Calculated properties

With DFT (r2SCAN), we obtain for Y3PtAu2In3 (space group P-62m) a resistivity times mean free path along worst axis of 40.1 ×10⁻¹⁶ Ω m². Calculations on Mg<sub>2</sub>AlB<sub>6</sub> (space group Pbam, no. 55) with DFT (r2SCAN) yield a resistivity times mean free path along worst axis of 53.4 ×10⁻¹⁶ Ω m².